Calculated properties

1. rock-salt lead telluride, Nb_Pb center, 1 out of 16: MACE-MPA-0 (machine-learned potential) substitution energy E_sub 1.53 eV
2. Ag2Al (P2/m), Hg_Ag center (next to 10 Ag and 2 Al), 1 out of 16: MACE-MPA-0 (machine-learned potential) substitution energy E_sub 0.42 eV
3. Ti12ZnGa3 (P4/mmm), Ge_Ga center (site 2 of 2), 1 out of 6: DFT (r2SCAN) substitution energy E_sub -0.34 eV
4. TiPtS4 (P-3m1), Ga_Pt center, 1 out of 6: HSE06+D3(BJ) (remark: doubtful: it includes the strain energy of another functional's geometry) substitution energy E_sub 0.03 eV
5. cubic double perovskite strontium aluminum niobate, Ni_Nb center, 1 out of 4: DFT (r2SCAN) substitution energy E_sub 9.76 eV
6. TiIrGe (P-6m2), Sb_Ge center, 1 out of 12: mBEEF (remark: doubtful: it includes the strain energy of another functional's geometry) substitution energy E_sub 1.01 eV
7. potassium hydrosulfide (Cmcm), As_S center, 1 out of 8: DFT (LDA) (remark: doubtful: it includes the strain energy of another functional's geometry) substitution energy E_sub 3.07 eV
8. Y2Co12P7 (P-6), S_P center (site 1 of 3), 1 out of 14: DFT (PBEsol) substitution energy E_sub 0.82 eV
9. BaPtSn3 (I4mm), Sb substituting for Sn (8-fold site), 1 in 15: optB88-vdW (remark: doubtful: it includes the strain energy of another functional's geometry) substitution energy E_sub 0.11 eV
10. SrCa7 (Fm-3m), La_Sr center, 1 out of 4: r²SCAN+SOC substitution energy E_sub 0.30 eV
11. Ti5Si3 (P63/mcm), Bi substituting for Si, 1 in 18: DFT (PBEsol) substitution energy E_sub 2.17 eV
12. hexagonal lanthanum oxide (P-3m1), Pb_La center, 1 out of 18: BLYP substitution energy E_sub 6.95 eV